DFT results

Q: What does DFT (r2SCAN) give for YScInGa (P4mm)?
A: The formation energy is -0.58 eV/atom.

Q: What does DFT (r2SCAN) give for Y3Mn2Fe7 (R-3m)?
A: The formation energy is 0.05 eV/atom.

Task: estimate the DFT (r2SCAN) result for Sc$_5$ZrIn$_6$ (Immm).
Answer: formation energy -0.53 eV/atom

Q: What does r2SCAN+rVV10 give for Tl2BaI4 (Cmmm)?
A: The formation energy is -1.25 eV/atom.

Q: What does DFT (r2SCAN) give for VMnPd6 (P4/mmm)?
A: The formation energy is -0.34 eV/atom.

Task: estimate the DFT (r2SCAN) result for Sc5TeSe4 (Immm).
Answer: formation energy -1.67 eV/atom

Q: What does r2SCAN+U give for MgCoSiO$_4$ olivine?
A: The formation energy is -2.63 eV/atom.

Q: What does DFT (r2SCAN) give for AgCoCr$_4$Se$_8$ (F$\bar{4}$3m)?
A: The formation energy is -0.68 eV/atom.

Q: What does r2SCAN+rVV10 give for Ba$_4$PdSI$_2$ (P2/m)?
A: The formation energy is -1.55 eV/atom.

Q: What does r2SCAN+rVV10 give for Tl₂CeCl₆ (P2₁/c, #14)?
A: The formation energy is -1.84 eV/atom.

Q: What does DFT (r2SCAN) give for LiLaSiO$_4$ (P2$_1$/c)?
A: The formation energy is -3.21 eV/atom.

Task: estimate the DFT (r2SCAN) result for LaSc$_2$Ga$_2$ (I4/mmm).
Answer: formation energy -0.57 eV/atom

Task: estimate the r2SCAN+rVV10 result for RbAuThS$_3$ (Cmcm).
Answer: formation energy -1.58 eV/atom

Q: What does DFT (r2SCAN) give for CeAsOSe$_2$ (P2$_1$/m)?
A: The formation energy is -1.75 eV/atom.

Task: estimate the r2SCAN+rVV10 result for Ba$_2$GeAsN (P2$_1$/m).
Answer: formation energy -0.93 eV/atom

Task: estimate the r2SCAN+rVV10 result for RbMgInBr$_4$ (P2$_1$/m).
Answer: formation energy -1.48 eV/atom

Task: estimate the DFT (r2SCAN) result for Pt2Zn3Ge2 (P63/mmc).
Answer: formation energy -0.35 eV/atom

Task: estimate the DFT (r2SCAN) result for YNi4P2 (R-3m).
Answer: formation energy -0.79 eV/atom

Task: estimate the DFT (r2SCAN) result for monoclinic Pt$_3$Si.
Answer: formation energy -0.53 eV/atom
In the lab, Pt3Si (phase not stated) shows a formation enthalpy of -211 kJ/mol (298 K).

Q: What does DFT (r2SCAN) give for Mo$_2$CoIr (Pmm2)?
A: The formation energy is -0.07 eV/atom.

Q: What does DFT (r2SCAN) give for Zr$_2$Zn$_3$ (Fdd2)?
A: The formation energy is -0.29 eV/atom.

Q: What does DFT (r2SCAN) give for FeRhIr (I4mm)?
A: The formation energy is -0.08 eV/atom.

Task: estimate the DFT (r2SCAN) result for TiSbS$_2$ (C2/c).
Answer: formation energy -1.03 eV/atom

Task: estimate the r2SCAN+rVV10 result for BeIn$_2$Po$_4$ (I$\bar{4}$).
Answer: formation energy -0.23 eV/atom

Q: What does DFT (r2SCAN) give for Ba3Rh7P2 (R-3m)?
A: The formation energy is -0.64 eV/atom.

Q: What does DFT (r2SCAN) give for IrPdPt (C2/m)?
A: The formation energy is 0.07 eV/atom.

Task: estimate the DFT (r2SCAN) result for Rh$_{13}$Pt$_3$ (Amm2).
Answer: formation energy -0.01 eV/atom

Task: estimate the r2SCAN+rVV10 result for Mg(NH$_3$)$_2$I$_2$ (C2/m).
Answer: formation energy -0.72 eV/atom

Q: What does DFT (r2SCAN) give for YbZn3O4 (Cmmm)?
A: The formation energy is -1.89 eV/atom.

Q: What does DFT (r2SCAN) give for Mg$_3$PtGa$_3$ (C2/m)?
A: The formation energy is -0.43 eV/atom.

Task: estimate the r2SCAN+rVV10 result for Pu2OBr8 (Immm).
Answer: formation energy -1.37 eV/atom

Q: What does r2SCAN+rVV10 give for TlHfH$_2$Cl$_8$ (C2/m)?
A: The formation energy is -1.33 eV/atom.